DFT results

Calculations on SrBiO3 in P42/n with HSE06 yield a computed band-gap energy of 1.11 eV. Calculations on Ta6Fe2Ba3O21 in C2/c with r2SCAN+U yield a computed band-gap energy of 2.73 eV. Calculations on Cu2CaO3 in Pmmn with r2SCAN+U yield a computed band-gap energy of 1.83 eV. With HSE06, we obtain for Sr2TiGeO6 in P4/mmm a computed band-gap energy of 4.10 eV. Calculations on ordered InAs0.25P0.75 in Pmn21 with HSE06 yield a computed band-gap energy of 1.22 eV. Calculations on Sr5O13P3 in P63/m with HSE06 yield a computed band-gap energy of 3.28 eV. With HSE06, we obtain for MgSnO3 in Ibca a computed band-gap energy of 3.96 eV. When MgSnO3 (phase not stated) is measured, the optical gap is 3.38 eV (film, direct allowed, spray-deposited from 1:1 Mg:Sn solution, annealed at 500 C, Tauc plot). Calculations on CdMgSr3As2Se2 in P63mc with DD-RSH-CAM with spin-orbit coupling yield a computed band-gap energy of 2.22 eV. Calculations on praseodymium orthotantalate in P21/c with HSE06 (remark: 4f levels left out) yield a computed band-gap energy of 5.17 eV. With HSE06, we obtain for Ta2Hg2O7 in Imma a computed band-gap energy of 2.01 eV. Experiment gives Ta2Hg2O7 (Fd-3m) a band gap of 1.8 eV. With evGW0, we obtain for magnesium germanium diphosphide in I-42d a computed band-gap energy of 2.40 eV. In experiments on MgGeP2 (sphalerite, F-43m), the band gap is 2.0 eV. With DD-r2SCANH with spin-orbit coupling, we obtain for MgSe2 in Pnnm a computed band-gap energy of 2.41 eV. Calculations on Ca27PdC27Se8 in P-6m2 with B3LYP yield a computed band-gap energy of 2.21 eV. Calculations on Li4ZnGe2Te3S4 in C2 with HSE06 yield a computed band-gap energy of 2.26 eV. With HSE06, we obtain for Cu2BaTe2 in Pnma a computed band-gap energy of 1.24 eV. Calculations on AlGaNi2Si in P3m1 with HSE06 yield a computed band-gap energy of 0.00 eV. With G0W0 with spin-orbit coupling, we obtain for SnAl3In4Zn2MgSbN12 in P1 a computed band-gap energy of 1.95 eV. Calculations on Au7Ir3Zr5 in Imm2 with r2SCAN yield a computed band-gap energy of 0.00 eV. With HSE06, we obtain for WAcN3 in P41 (spin polarisation off) a computed band-gap energy of 1.54 eV. Calculations on tripotassium orthovanadate in P213 with r2SCAN yield a computed band-gap energy of 4.50 eV. With HSE06, we obtain for Bi4PbBa3O12 in P1 a computed band-gap energy of 0.67 eV. With GW (G0W0 from r2SCAN), we obtain for Sc2CF2 in P-3m1 a computed band-gap energy of 2.15 eV. With HSE06, we obtain for ScLiTe2 in R-3m a computed band-gap energy of 1.20 eV. Calculations on In2Mg3Si3O12 in P21/c with HSE06 yield a computed band-gap energy of 5.31 eV.